According to LDA, cubic CsRbAgSbCl₆ (space group F-43m, #216) has an electron effective mass of 0.34 m_0.